First-principles data

When HgTl2PbCl4 [C2/m] is calculated with HSE06, the calculated minimum direct energy gap is 3.217 eV. When GaAl3N2P2 [Pm] (+3% uniaxial strain along [001]) is calculated with TASK, the calculated minimum direct energy gap is 1.780 eV. When ScGaAl3N5 [Imm2] is calculated with HSE06, the calculated minimum direct energy gap is 3.758 eV. We ran evGW0@r²SCAN on CdI2-type tin diselenide (biaxial ε∥ = +3%, (0001) plane) and found that its calculated minimum direct energy gap is 1.159 eV. Measurements on unstrained SnSe2 (CdI2 type (C6), P-3m1) find a smallest direct gap of 1.62 eV (direct transition, optical absorption). We ran SOGGA on CuIrSiS4 [#74] (lattice fixed to that of CuIrGeS4) and found that its calculated minimum direct energy gap is 1.240 eV. We ran HSE06+D3 on TiAs2O6F2 [#164] and found that its calculated minimum direct energy gap is 4.284 eV. We ran HSE06 on GeGa2O4 [#40] (biaxial ε∥ = +1%, (010) plane) and found that its calculated minimum direct energy gap is 4.721 eV. We ran RS-DDH+SOC on LaBiAl2O6 [Imm2] (remark: doubtful: the result may owe much to the strain of another method's geometry) and found that its calculated minimum direct energy gap is 4.769 eV. When BeZnGe2Sb3P [#1] is calculated with HISS, the calculated minimum direct energy gap is 1.252 eV. When InAlS3 [#161] (-3% [0001] uniaxial strain) is calculated with DSH, the calculated minimum direct energy gap is 3.096 eV. We ran WC on SiSSe [#24] and found that its calculated minimum direct energy gap is 2.406 eV. When Na4H2O2BrCl [#6] (uniaxial [010] strain of -3%, laterally clamped) is calculated with r2SCAN, the calculated minimum direct energy gap is 4.319 eV. We ran sX-LDA on LaAlPAs [#160] (lattice fixed to that of TlAlPAs) and found that its calculated minimum direct energy gap is 1.552 eV. When ScIn2AlN4 [#166] (under an applied pressure of 4 GPa) is calculated with HSE06, the calculated minimum direct energy gap is 3.076 eV. When AgGaGeO4 [#82] is calculated with DD-RSH-CAM, the calculated minimum direct energy gap is 5.472 eV. We ran SCAN+rVV10 on Mg2SiO4 [Fd-3m] (+3% biaxial strain in the (110) plane, other dimensions held) and found that its calculated minimum direct energy gap is 5.275 eV. Measurements on unstrained Mg2SiO4 (forsterite, Pnma) find an optical gap of 7.5 eV (single crystal, onset of absorption, possibly excitonic, band gap may be higher, optical transmission). We ran LDA on Zr3SSe5 [#156] (under an applied pressure of 2 GPa) (remark: doubtful: the gap is so narrow that the bands may be crossed or inverted) and found that its calculated minimum direct energy gap is 0.730 eV. We ran HSEsol on MgScNO [#123] (under an applied pressure of 5 GPa) and found that its calculated minimum direct energy gap is 1.837 eV. When Ba4Zr3PbO12 [#229] (-1.6% [111] uniaxial strain) is calculated with r²SCANh, the calculated minimum direct energy gap is 3.905 eV, the E(ε) − E(0) is 2.709 meV per atom and the stress along the uniaxial loading direction (positive for tension) is -3.643 GPa. When CsKTe [#131] is calculated with PBEsol+D3(BJ), the calculated minimum direct energy gap is 1.922 eV. We ran PBEsol+D3(BJ) on Ga4AlP4Sb [Imm2] (-1% biaxial strain in the (001) plane) and found that its calculated minimum direct energy gap is 0.696 eV. We ran HSE06 on ordered Si0.25Ge0.75O2 [#81] (biaxial ε∥ = -2.4%, (001) plane) and found that its calculated minimum direct energy gap is 6.198 eV, its E(ε) − E(0) is 2.296 meV per atom and its mean in-plane normal stress in the tension-positive convention is -0.948 GPa. We ran LDA on Na2HfCl2Br4 [C2/m] and found that its calculated minimum direct energy gap is 2.997 eV. We ran HSE06 on TlPF6 [R-3m] and found that its calculated minimum direct energy gap is 7.422 eV. We ran DD-r²SCANH+SOC on FrCs4HBr4 [#87] (+3% [100] uniaxial strain) and found that its calculated minimum direct energy gap is 5.844 eV. We ran HSE06@PBE on NaNbS2 [#194] (lattice fixed to that of NaNbSe2) and found that its calculated minimum direct energy gap is 1.407 eV. We ran HISS on Y2Ag2Se3S [#8] (under an applied pressure of 6 GPa) and found that its calculated minimum direct energy gap is 2.750 eV. We ran RS-DDH on RbSnScF6 [#1] and found that its calculated minimum direct energy gap is 7.938 eV. When CdZn2Te3 [#36] is calculated with revM11, the calculated minimum direct energy gap is 6.244 eV. When Mg5STe4 [R3m] is calculated with r²SCAN0, the calculated minimum direct energy gap is 3.706 eV. When MgPb3Sn2Te6 [#12] (under an applied pressure of 4 GPa) is calculated with r²SCAN+D3(BJ), the calculated minimum direct energy gap is 0.657 eV. When CdZnSn2O6 [#146] (lattice fixed to that of CoZnSn2O6) is calculated with HISS, the calculated minimum direct energy gap is 4.715 eV.